Formula  Case  Functional  Result
gaseous S(O)H⁺  singlet, cation of: hydridooxosulfur  ωB97X-D3(BJ)  S Hirshfeld charge 0.81 e; O Hirshfeld charge 0.02 e; H Hirshfeld charge 0.16 e
gaseous SH(OEt)⁺  doublet, cation of: ethoxohydridosulfur  ωB97X-D3(BJ)  S Hirshfeld charge 0.51 e; q_Hirshfeld(terminal H on central S) 0.15 e; net charge on the OC2H5 ligand from Hirshfeld population analysis 0.34 e; spin population (Hirshfeld) of the sulfur atom 0.63; Hirshfeld spin population on the terminal H atom bonded to the central S 0.02; Hirshfeld spin population of the ethoxide ligand 0.35